DFT results

At the vdW-DF3-opt1 level, the Mg3Pd2In (110) surface (space group P4/mmm) (4.4-Å-thick slab) shows a density of states within about 0.2 eV of the Fermi level of 0.598 states/eV per atom.
At the PBEsol level, the (11-20) surface of KInO2 (space group P63/mmc) (6.6 Å film) shows an ionization energy of 4.34 eV.
At the r2SCAN level, Li_Mg (next to 2 Ag, 9 Mg and 3 Rh) in Mg3RhAg (space group C2/c) (1/18 substitution) shows a lattice constant a of 4.552 Å, a lattice constant b of 16.40 Å, a lattice constant c of 4.569 Å, a mean distance from the doped site to its 14 nearest neighbours of 3.032 Å and a change in volume per atom of -0.816 %.
At the PBEsol level, Cs2CdSnTe4 (space group I-42m) shows a hole mass (harmonic mean over directions) of 0.472 m_e.
According to PET-MAD-S 1.6 (machine-learned potential), Hf3TiV6Mo4 (space group Cm) has a bulk modulus of 152 GPa.
According to r2SCAN, a neutral Fe-on-Al antisite in FeAlO4 (space group I41md) (36-atom cell) (remark: not the ground state; doubtful: the moment doesn't fit the electron count, so bands are partly filled on this k-mesh) has a calculated gap between filled and empty levels of 0.000 eV.
At the HSE06 level, the MgSc6Cu5 (010) surface (space group Cmmm) (13.8-Å-thick slab) shows a work function of 3.55 eV.
At the PET-OMat-S (machine-learned potential) level, Au4In3Sb (space group Cm) shows an elastic Debye temperature of 143.7 K.